DFT results

We ran r²SCAN+rVV10 on MnNbTe<sub>4</sub> [P2/m] and found that its atomic volume is 27.7 Å³ per atom.

We ran DFT-r2SCAN on LaHfPd<sub>2</sub> [R-3m] and found that its atomic volume is 23.0 Å³ per atom.

When Ag6MgS4 [P42/nmc] is calculated with DFT-r2SCAN, the atomic volume is 21.6 Å³ per atom.

When SrAuIn [P-62m] is calculated with DFT-r2SCAN, the atomic volume is 26.4 Å³ per atom.

We ran DFT-r2SCAN on Ca<sub>2</sub>Pt<sub>4</sub>CuAs<sub>3</sub> [P-4m2] and found that its atomic volume is 18.6 Å³ per atom.

We ran r²SCAN+rVV10 on Rb2AcNpTe4 [P2/m] and found that its atomic volume is 40.9 Å³ per atom.

We ran DFT-r2SCAN on CuMnSn2Se5 [Cmc21] and found that its atomic volume is 23.4 Å³ per atom.

When Fr<sub>3</sub>Sb<sub>2</sub>Cl<sub>9</sub> [P-3m1] is calculated with r²SCAN+rVV10, the atomic volume is 33.0 Å³ per atom.

When Na<sub>4</sub>CdTeO<sub>6</sub> [C2] is calculated with DFT-r2SCAN, the atomic volume is 12.3 Å³ per atom.

We ran DFT-r2SCAN on Sr<sub>5</sub>Rh<sub>2</sub>Ag<sub>2</sub> [Cmce] and found that its atomic volume is 30.2 Å³ per atom.

We ran r²SCAN+U+rVV10 on K2MnVBr6 [P21/c] and found that its atomic volume is 28.1 Å³ per atom.

We ran r²SCAN+rVV10 on Tl2PdI2Br2 [Pmm2, orthorhombic] and found that its atomic volume is 36.3 Å³ per atom.

When Mg<sub>3</sub>CoBr<sub>8</sub> [R-3m] is calculated with r²SCAN+U+rVV10, the atomic volume is 26.1 Å³ per atom.

We ran DFT-r2SCAN on Ti5SbP2 [I4/mcm] and found that its atomic volume is 15.8 Å³ per atom.

We ran r²SCAN+rVV10 on C16H16F3NO4 [P-1] and found that its atomic volume is 8.8 Å³ per atom.

When ScAgGa<sub>6</sub> [Cmmm] is calculated with DFT-r2SCAN, the atomic volume is 17.8 Å³ per atom.